DFT results

Within RPBE//rev-vdW-DF2, SiHN(CH3)2 adsorbed on Ru/Si-terminated CsCl-type RuSi(110) (remark: the same calculation in rev-vdW-DF2 missed its lab check) is found to have a formation energy ΔEf with respect to gaseous CH4, NH3, SiH4 and H2 of 1.55 eV.
solid Zn(Et)2 (molecular crystal, sp. gr. I41md, Z(primitive) = 2) was studied in rev-vdW-DF2 (remark: this method missed its lab check on differences between like compounds; this functional's sublimation energies depend on the pseudopotentials), where its E_sub (no ZPE or thermal corrections) equals 65.7 kJ mol⁻¹, its subl. enthalpy (298 K) equals 61.4 kJ mol⁻¹, its negative of the intermolecular lattice energy equals 66.4 kJ mol⁻¹ and its conformational energy change from the in-crystal to the relaxed gas-phase geometry equals -0.7 kJ mol⁻¹.
the Al-terminated RuAl(100) surface reaction Cp → cyclo[CCHCHCHCH] + H (all species adsorbed) was studied in optB88-vdW//rev-vdW-DF2 (remark: the same calculation in rev-vdW-DF2 missed its lab check), where its activation energy from the adsorbed reactant equals 1.67 eV.
Within PBE0-D3(BJ)//ωB97X-D3(BJ), the gas-phase dissociative ionization e⁻ + CuCp(PF3) → Cu(PF3) + Cp⁺ + 2 e⁻ (remark: not checked against measurements) is found to have a reaction threshold energy from thermochemistry at 0 K of 12.00 eV.
Mn on Mo's site in 2H-MoS2 (P63/mmc) was studied in r2SCAN+rVV10 with HSE06 band edges (remark: a lower state may be missing; less sure for a partly filled d or f shell; this method missed its lab check), where its (+/0) thermodynamic transition level above the valence band edge equals 0.23 eV and its (+/0) thermodynamic transition level below the conduction band edge equals 1.24 eV.
Within ωB97M(2)//PBE0-D3(BJ), the gas-phase reaction [Ga(NH2)]2 → 2 Ga(NH2) (remark: not checked against measurements) is found to have an enthalpy change of dissociation at 298 K of 81.1 kJ mol⁻¹.
Within a collision-limit estimate on r2SCAN-D4//PBE0-D3(BJ), the gas-phase reaction SnH2Cl2 → SnH2Cl + Cl (remark: not checked against measurements) is found to have a log10(k∞,max/s⁻¹) at 200 °C of -24.4, a log10(k∞,max/s⁻¹) at 300 °C of -17.2 and a log10(k∞,max/s⁻¹) at 400 °C of -12.1.
An Au-on-Si substitution in CoSi2 (Fm-3m, no. 225) was studied in RPBE on r2SCAN geometries (remark: not checked against measurements), where its defect formation energy of dissolved Au, chemical potentials fixed by bulk Au and bulk Si equals 2.07 eV.
Be at a substitutional site in Pt (Fm-3m, no. 225) was studied in PBEsol (remark: this method missed its lab check), where its relaxation volume equals -4.9 Å3, its strain derivative of the formation energy under tensile biaxial strain in the (111) plane equals 69 meV/% and its dE_f/dε (uniaxial stress ∥ [100], tensile ε > 0) equals 15 meV/%.
Within B2GP-PLYP-D3(BJ)//ωB97X-D3(BJ), the formation of the NH3⁺/NbF5⁻ ion pair in electron collisions with free NbF5(NH3) molecules (remark: not checked against measurements) is found to have a reaction threshold energy from thermochemistry at 0 K of 9.41 eV.
Within ωB97M-V/SMD//B3LYP-D4, the first activated complex in the rupture of the Y-O bond of the Y2O3 model cluster YF2(H2O)-OY(OH)2(H2O) by the combined action of HF and H3O⁺ in aqueous medium (3 further explicit waters, etchant at 1 mol/L, its parts already together, a path on which the metal first binds the new group; at this point: Y-F forms) is found to have an Y–O(leaving group) Wiberg bond index of 0.39, a q_IAO(central Y) of 1.49 e, a charge of the departing O atom in the intrinsic atomic orbital basis of -0.83 e and an Y-F Wiberg bond order (forming bond) of 0.11.
Within ωB97M-V without VV10//ωB97X-D3(BJ), gaseous Nb(OH)2 (name: dihydroxoniobium) is found to have a permanent dipole moment (PDM) of 0.07 D.
Nd-substituted polar orthorhombic Hf0.5Zr0.5O2 with Nd on 12.5% of cation sites and 3.12% of the O sites vacant to compensate it (no applied stress, one quasirandom Hf14Zr14Nd4O62 supercell, lowest-energy route found for polarity inversion of 32 f.u., path unconstrained) was studied in r2SCAN+rVV10 (remark: 4f levels left out), where its V/N_cation at the transition state equals 34.72 Å3 and its calculated electronic band gap (at the transition state) equals 3.88 eV.
Within r2SCAN+rVV10//rev-vdW-DF2, MoO(C2H5)F3* → MoO(C2H4)F3* + H* on Mo(110) (remark: this method puts whole depositions too far uphill) is found to have a reaction energy relative to isolated adsorbed species, without coadsorbate interactions of -0.79 eV.
rutile TiO2 with 1 Mg for Ti and 1 interstitial Mg in 16 formula units (lowest arrangement found, stress-free, space group Cm) was studied in HSE06 on r2SCAN+rVV10 geometries (remark: not checked against measurements; the rutile cell can't hold a distortion that may lower it), where its calculated electronic band gap equals 3.64 eV.
Within ωB97X-D3(BJ), gaseous GeH3(SiH3) (name: (silyl)germane) is found to have a Hirshfeld charge q(Ge) of 0.17 e, a Hirshfeld charge per terminal H on the central Ge atom of -0.06 e and a total charge of the silyl moiety in the Hirshfeld scheme of 0.00 e.
Within PBE0-D3(BJ), the gas-phase reaction Sn(NEtMe)4 + H2O → Sn(NEtMe)3(OH) + HNEtMe (remark: not checked against measurements) is found to have a 298 K reaction enthalpy of -29.9 kJ mol⁻¹ and an entropy change of the reaction at 298 K and 1 bar of 40 J/(mol K).
Within DD-r2SCAN + one-dimensional multiphonon theory with HSE06 coupling, a P-on-Si substitution in alpha-quartz SiO2 (P3_221, no. 154) (spin-polarized, total moment 1 μB at charge state 0 and 0 μB at charge state -1, not the lowest-energy structure but a metastable one at charge state -1) (remark: one charge is never the lowest (negative U); such values missed their lab check badly, and real capture can be far faster) is found to have an electron capture cross section by direct multiphonon emission at 300 K for the defect in charge state 0 of 1.8e-14 cm².
Within r2SCAN-D4//ωB97X-D3(BJ), the gas-phase dissociative ionization e⁻ + TaF5(SMe2) → TaF5 + Me2S⁺ + 2 e⁻ (remark: not checked against measurements) is found to have a reaction threshold energy from thermochemistry at 0 K of 9.37 eV.
The reaction Zr* + 4 F* + Si(CH3)3(OCH3)(g) → Zr vacancy + ZrF3(OCH3)(g) + SiF(CH3)3(g) at a top Zr atom (originally bonded to 6 F) on β-phase ZrF4(100) (1.54 nm² slab cell) was studied in r2SCAN+rVV10 (remark: this method missed its lab check on which materials etch), where its net reaction energy per atom removed equals 3.28 eV.
Within HSE06, a Co-on-Ga substitution in ZnGaInO4 (P2/m, no. 10) (ordered-cation model, ground-state structure for each q) (remark: the spin is unsure; the supercell may bias an open shell's anisotropy; not checked against measurements) is found to have a lowest principal value of the force dipole tensor at defect charge q = +1, Fermi level at the top of the valence band (positive when it dilates the crystal) of -1.3 eV, a middle eigenvalue of the elastic dipole tensor, charge state +1, EF at the valence band maximum (positive for lattice expansion) of -1.0 eV and an elastic dipole tensor, max. principal value (q = +1, EF at VBM, > 0 for expansion) of 0.6 eV.
Lu-substituted polar orthorhombic Hf0.5Zr0.5O2 with Lu on 6.25% of cation sites and 1.56% of the O sites vacant to compensate it ((001) thin film under 0% epitaxial strain, equal biaxial, one Hf15Zr15Lu2O63 SQS supercell, single-domain, Cartesian 1 along the longest lattice vector of the polar cell, 3 along +P with fluorite as the zero of polarization) was studied in PBEsol (remark: not checked against measurements), where its e33 equals -1.26 C m⁻², its e31 equals -1.22 C m⁻², its e32 equals -1.42 C m⁻², its e15 equals -0.18 C m⁻² and its e24 equals 0.70 C m⁻².
HfCl4 adsorbed on a full inhibitor layer of butanethiol (bound by BuSH → C4H9S* + ½ H2; 5.7 per nm²), less one molecule per cell, on bare Ru(0001) (1.57 nm² cell, gas at 10 Pa) was studied in transition-state theory on optB88-vdW//r2SCAN+rVV10 (remark: not checked against measurements; with estimated vibrations), where its log10 of the equilibrium fractional coverage by the intact molecule at 250 °C, ignoring reactions equals -7.9.
LuCoGa5 (P4/mmm) (r2SCAN structure) was studied in HSE06, where its mean Fermi velocity vF equals 9.27 ×10⁵ m/s.